[DD-PBE0 on HSE06 geometries] alpha-Al2O3 in R-3c, interstitial O next to interstitial O, charge -1, spin 1/2, about C1 symmetry, nucleus: Al with 7 O at 1.89 to 2.17 Å, 1.91 Å from the atom with the most spin (remark: this charge is never the stable one; the isotropic part lacks core polarization): isotropic ²⁷Al hyperfine coupling a = -44.6 MHz, axial ²⁷Al hyperfine coupling b (A∥ = a + 2b) = 0.96 MHz
[r2SCAN-D4//ωB97X-D3(BJ)] the reactant complex of the gas-phase silylation GaF3 + SiH4 → Ga(SiH3)F2 + HF, singlet (remark: not checked against measurements): enthalpy at 298 K relative to the separated reactants = -36.8 kJ/mol
[DFT (LDA)] Gd–Ti co-doped polar o-phase Hf0.5Zr0.5O2 (Pca2_1) with Gd on 12.5% and Ti on 6.25% of cation sites, compensated by vacancies on 3.12% of O sites, fully relaxed, single Hf13Zr13Gd4Ti2O62 SQS (remark: not checked against measurements; the polar phase is strongly distorted): Hill bulk modulus = 217 GPa, Hill shear modulus = 89 GPa
[DFT-r2SCAN] wurtzite GaN in No. 186, Ag_Ga defect, overall spin moment 1 μB when the defect charge is -1, 0 μB when it is -2, metastable arrangement when it is -1: mass-weighted displacement ΔQ between the charge states (-1/-2) = 1.42 amu^½ Å, largest displacement of an atom between the charge states (-1/-2) = 0.14 Å